Computed values

At the r²SCAN level, a neutral Zr vacancy in Al1 Hf2 Zr1 (#123) (32-atom host supercell, chemical potentials taken from the elemental phases) shows a formation energy E$_f$ of 2.40 eV.
According to r²SCAN, the (010) surface of Ta2W4Mo (Cm) (9.0 Å film) has an average nearest-neighbor distance ⟨d$_{NN}$⟩ of 2.682 Å, a film thickness (nucleus to nucleus) of 6.835 Å and a minimum interatomic distance of 2.651 Å.
At the r²SCAN level, neutral antisite B on the P sublattice (site 6 of 6) in Al3 B2 In1 P6 (#1) (periodic cell with 24 atoms) shows a maximum atomic displacement in the host lattice of 0.223 Å.
At the r²SCAN level, a (100) slab of Pd3 W1 (#59) (6.8 Å thick layer) shows a specific surface energy of 2.05 J m-2.
According to N12, Co2 Ni3 Ru1 Ta2 (#38) has a DOS within ~0.4 eV of E$_F$ of 0.861 states/eV per atom and a maximum site-projected spin moment of 0.000 μB.
According to M06-SX, neutral antisite La on the Al sublattice in Al2 La1 Si1 Zn1 (#107) (periodic cell with 25 atoms) has a DOS within ~0.4 eV of E$_F$ of 0.321 states/eV per atom.
At the r²SCAN level, a (001) film of NiPt (about 8 Å thick, with Ru for the outermost Ni) (remark: doubtful) shows a work function Φ of 5.37 eV.
According to PBEsol, Al2 Cu1 I1 Se3 (#8) has a G$_{VRH}$ of 21.78 GPa, an aggregate Young's modulus Y (VRH) of 55.62 GPa, a ν$_H$ of 0.277, a longitudinal wave velocity of the polycrystalline aggregate of 3.906 km/s and a transverse sound velocity v$_t$ of the polycrystalline aggregate of 2.169 km/s.
At the r2SCAN+D4 level, Se substituting for Br in Tl2O2ClBr (Pmm2) (1 in 4) shows an energy of substitution of 1.97 eV.
At the HSE06 level, the (010) surface of TiRuSi (Pnma) (3.9 Å film) shows a work function Φ of 4.41 eV.
According to HSE06+D3, HfTiPt2S8 (P2/m) has a mean atomic volume of 20.2 Å³ per atom.
At the HSE06 level, In substituting for Mg in Au1 Mg1 Y4 Zn2 (#166) (substituted fraction x = 1/4) shows a DOS within ~0.4 eV of E$_F$ of 0.555 states/eV per atom.
According to HLE17, neutral antisite Te on the Ni sublattice in Ni1 O4 Te1 (#2) (periodic cell with 36 atoms) (remark: doubtful: the moment doesn't fit the electron count, so bands are partly filled on this k-mesh) has a total spin moment m$_s$ of the cell of 2.216 μB and a maximum site-projected spin moment of 1.588 μB.
According to mTASK, a two-dimensional structure of O1 Te1 Zr1 (#129) (1L) has an average electron effective mass of 1.12 m0.
At the HSE06 level, Al3 Cu1 Ge2 Mg3 (#189) shows a mean atomic volume of 17.5 Å³ per atom.
At the HSE06 level, palmierite-type Ba$_3$Nb$_2$O$_8$ shows a calculated maximum gap around the Fermi energy of 6.215 eV and a calculated E$_{gap}$ (HOMO-LUMO) of 6.215 eV.
At the r²SCAN level, Ca4Ag3Bi (R-3m) shows a calculated VBM–CBM gap of 0.00 eV.
According to rev-vdW-DF2, the neutral Ti self-interstitial in N3 Ti4 (#65) (supercell of 28 atoms, under nitrogen-rich conditions) (remark: doubtful: it includes the strain energy of another functional's geometry) has a formation energy E$_f$ of 9.99 eV.
According to r²SCAN, a (001) slab of Al1 Mo1 (#227) (7.7 Å thick layer) has a work function Φ of 4.08 eV.
According to PBEsol, a (010) slab of Cd1 Mg1 S1 Se1 (#6) (6.2 Å thick layer) has an electron affinity of 3.76 eV.
At the LDA level, Hf2 S3 Se2 Te3 Ti2 (#1) shows a DOS within ~0.4 eV of E$_F$ of 0.348 states/eV per atom.
According to r²SCAN, S substituting for P (site 2 of 4) in As1 Ga3 In1 P3 (#8) (substituted fraction x = 1/12) has an a-axis lattice constant of 7.944 Å, a length of lattice vector b of 15.95 Å, a lattice parameter c of 5.642 Å, a doped-site bond distance d$_{avg}$, averaged over the 4 nearest neighbours of 2.506 Å and a change in cell volume per atom of 0.914 %.
At the r2SCAN+rVV10 level, a (100) slab of Mg1 O3 Ti1 (#2) (15.1 Å thick layer) shows an electron affinity of 1.85 eV.
According to LDA, Ge1 Mn3 Si1 (#166) has a net spin moment of 0.80 μB per atom.
At the HISS level, a (110) slab of Co3 Ni2 Pd1 (#123) (3.5 Å thick layer) shows a calculated VBM–CBM gap of 0.00 eV.
According to r2SCAN+SOC, S substituting for Cl in Cl2 Cu1 O2 Sr2 (#139) (substituted fraction x = 1/10) has a DOS within ~0.4 eV of E$_F$ of 0.155 states/eV per atom.
At the PBEsol level, the (100) surface of Sr2HfTe4 (Pbam) (8.2 Å film) shows an IP of 4.49 eV.
At the PBEsol level, As1 Ca2 Li8 P3 (#6) shows a mass density of 2.152 g/cm3, an average nearest-neighbor distance ⟨d$_{NN}$⟩ of 2.567 Å, an a-axis lattice constant of 7.354 Å, a length of lattice vector b of 4.246 Å, a lattice parameter c of 7.892 Å and an angle between the a and c axes of the conventional cell of 108.1 deg.
At the r²SCAN level, a neutral S-on-As antisite in a sheet of MnAsS4 (36-atom cell, from the pure elements) shows a formation energy E$_f$ of 1.59 eV.
At the PBEsol level, a (001) slab of Br4 Hg1 Tl2 (#12) (14.8 Å thick layer) shows a calculated VBM–CBM gap of 1.97 eV.
At the BEEF-vdW level, Ag substituting for Pt (next to 8 Al and 2 Cu) in Al8 Cu1 Pt2 Rh1 (#89) (substituted fraction x = 1/4) (remark: doubtful: it includes the strain energy of another functional's geometry) shows an energy of substitution of 2.48 eV.
According to r²SCAN, Ge2 Si1 Y6 Zn3 (#12) has a transverse sound velocity v$_t$ of the polycrystalline aggregate of 2.502 km/s and a Debye temperature from elastic constants of 295.8 K.